DFT results

Task: estimate the PBEsol+DMFT result for tetragonal MgCoMn2B [P4/mmm].
Answer: maximum dynamically screened moment of a d shell in the paramagnetic state 3.086 μB and largest equal-time local magnetic moment of any d shell 3.320 μB

Task: estimate the PBEsol+DMFT result for hexagonal VNi3 [P63/mmc].
Answer: maximum dynamically screened moment of a d shell in the paramagnetic state 0.391 μB, largest equal-time local magnetic moment of any d shell 1.932 μB and effective mass enhancement 1.458

Q: What does PBEsol+DMFT give for tetragonal HfZrIr2Co2Cd2 [P-4m2] (using the HfZrIr2Co2In2 cell parameters)?
A: The maximum dynamically screened moment of a d shell in the paramagnetic state is 0.309 μB, the largest equal-time local magnetic moment of any d shell is 1.466 μB and the effective mass enhancement is 1.545.

Task: estimate the PBEsol+DMFT result for 2H-NbS2 (+2% [11-20] uniaxial strain).
Answer: maximum dynamically screened moment of a d shell in the paramagnetic state 0.243 μB, largest equal-time local magnetic moment of any d shell 1.692 μB and effective mass enhancement 1.180

Q: What does PBEsol+DMFT give for InMnVF6 [P312] (-3.6% uniaxial strain along [11-20])?
A: The maximum dynamically screened moment of a d shell in the paramagnetic state is 4.911 μB and the largest equal-time local magnetic moment of any d shell is 4.920 μB.

Q: What does PBEsol+DMFT give for W6Fe7 [R-3m]?
A: The maximum dynamically screened moment of a d shell in the paramagnetic state is 0.599 μB, the largest equal-time local magnetic moment of any d shell is 1.910 μB and the effective mass enhancement is 1.603.

Task: estimate the PBEsol+DMFT result for orthorhombic TaWIr3Co3 [Amm2] (at p = 10 GPa).
Answer: maximum dynamically screened moment of a d shell in the paramagnetic state 0.268 μB, largest equal-time local magnetic moment of any d shell 1.475 μB and effective mass enhancement 1.416

Task: estimate the PBEsol+DMFT result for monoclinic Fe3Sn4 [C2/m] (at p = 1.5 GPa).
Answer: maximum dynamically screened moment of a d shell in the paramagnetic state 1.263 μB, largest equal-time local magnetic moment of any d shell 2.063 μB and effective mass enhancement 2.836

Task: estimate the PBEsol+DMFT result for 1T-PdSe2 [P-3m1] (started as C2/m).
Answer: maximum dynamically screened moment of a d shell in the paramagnetic state 0.024 μB, largest equal-time local magnetic moment of any d shell 0.952 μB and effective mass enhancement 1.035

Q: What does PBEsol+DMFT give for trigonal HfMn3Mg8 [P3m1]?
A: The maximum dynamically screened moment of a d shell in the paramagnetic state is 3.851 μB and the largest equal-time local magnetic moment of any d shell is 3.892 μB.

Q: What does PBEsol+DMFT give for monoclinic Ti2ZrSiGe5 [C2]?
A: The maximum dynamically screened moment of a d shell in the paramagnetic state is 0.079 μB, the largest equal-time local magnetic moment of any d shell is 1.630 μB and the effective mass enhancement is 1.087.

Q: What does PBEsol+DMFT give for monoclinic CrMn2I6 [C2/m]?
A: The maximum dynamically screened moment of a d shell in the paramagnetic state is 4.877 μB and the largest equal-time local magnetic moment of any d shell is 4.889 μB.

Task: estimate the PBEsol+DMFT result for LiNbO3-type ZnTiO3 [R3c] (+1.5% shear strain between [0001] and [1-100]).
Answer: maximum dynamically screened moment of a d shell in the paramagnetic state 0.014 μB and largest equal-time local magnetic moment of any d shell 1.169 μB

Q: What does PBEsol+DMFT give for tetragonal MnCo4Ga5 [P4/mmm]?
A: The maximum dynamically screened moment of a d shell in the paramagnetic state is 2.382 μB and the largest equal-time local magnetic moment of any d shell is 2.864 μB.

Task: estimate the PBEsol+DMFT result for Rb3VSeTe3 [R3m].
Answer: maximum dynamically screened moment of a d shell in the paramagnetic state 0.009 μB and largest equal-time local magnetic moment of any d shell 1.777 μB

Task: estimate the PBEsol+DMFT result for ε-FeSi.
Answer: maximum dynamically screened moment of a d shell in the paramagnetic state 0.269 μB and largest equal-time local magnetic moment of any d shell 1.609 μB

Task: estimate the PBEsol+DMFT result for rhombohedral BaPdCl6 [R-3m].
Answer: maximum dynamically screened moment of a d shell in the paramagnetic state 0.023 μB and largest equal-time local magnetic moment of any d shell 1.066 μB

Task: estimate the PBEsol+DMFT result for Rh2CoPb [I4/mmm] (+3% shear strain between [001] and [100]).
Answer: maximum dynamically screened moment of a d shell in the paramagnetic state 1.842 μB and largest equal-time local magnetic moment of any d shell 1.981 μB

Q: What does PBEsol+DMFT give for tetragonal Fe6CoRh [P-4m2]?
A: The maximum dynamically screened moment of a d shell in the paramagnetic state is 1.991 μB and the largest equal-time local magnetic moment of any d shell is 2.475 μB.

Task: estimate the PBEsol+DMFT result for triclinic FeRh2S4 [P-1] (-1% [001] uniaxial strain).
Answer: maximum dynamically screened moment of a d shell in the paramagnetic state 0.774 μB, largest equal-time local magnetic moment of any d shell 1.735 μB and effective mass enhancement 1.826

Task: estimate the PBEsol+DMFT result for post-perovskite Fe2O3 (biaxial ε∥ = -2.4%, (001) plane).
Answer: maximum dynamically screened moment of a d shell in the paramagnetic state 4.719 μB and largest equal-time local magnetic moment of any d shell 4.745 μB

Task: estimate the PBEsol+DMFT result for tetragonal FeSbO4 [I41md] (biaxial ε∥ = +1.2%, (001) plane).
Answer: maximum dynamically screened moment of a d shell in the paramagnetic state 4.714 μB and largest equal-time local magnetic moment of any d shell 4.740 μB

Task: estimate the PBEsol+DMFT result for MoCoGaC [P-3m1].
Answer: maximum dynamically screened moment of a d shell in the paramagnetic state 0.102 μB, largest equal-time local magnetic moment of any d shell 1.742 μB and effective mass enhancement 1.149

Task: estimate the PBEsol+DMFT result for tetragonal Sc3Rh2Pt [P4/mmm] (biaxial ε∥ = -3%, (001) plane).
Answer: maximum dynamically screened moment of a d shell in the paramagnetic state 0.000 μB, largest equal-time local magnetic moment of any d shell 1.171 μB and effective mass enhancement 1.027